Calculated properties

| crystal | space group | case | observed | method | mean hole mass by G0W0 [mₑ] |
|---|---|---|---|---|---|
| K4Hf5O12 | P-3m1, No. 164 | - | - | G0W0@r2SCAN, with spin-orbit coupling where it matters, averaged at 300 K, over all directions | 2.32 |
| RbVO3 | Pbcm, No. 57 | - | - | G0W0@r2SCAN, with spin-orbit coupling where it matters, averaged at 300 K, over all directions | 6.58 |
| langasite-type Sr3Ga3NbSi2O14 | - | - | - | G0W0@r2SCAN, with spin-orbit coupling where it matters, averaged at 300 K, over all directions | 2.95 |
| pre-perovskite PbTiO3 | I4/m | - | - | G0W0@r2SCAN, with spin-orbit coupling where it matters, averaged at 300 K, over all directions | 1.40 |
| kesterite Ag2ZnGeS4 | - | - | - | G0W0@r2SCAN, with spin-orbit coupling where it matters, averaged at 300 K, over all directions | 0.93 |
| SrSn3Te4 | Pm | start: r²SCAN, carriers: holes | - | G0W0@r2SCAN, with spin-orbit coupling where it matters, averaged at 300 K, over all directions | 0.08 |
| La3BiO6 | R-3, No. 148 | - | - | G0W0@r2SCAN, with spin-orbit coupling where it matters, averaged at 300 K, over all directions | 2.61 |
| zinc-blende CdTe | F-43m | start: r²SCAN, carriers: holes | hole mass = 0.72 m_e | G0W0@r2SCAN, with spin-orbit coupling where it matters, averaged at 300 K, over all directions | 0.53 |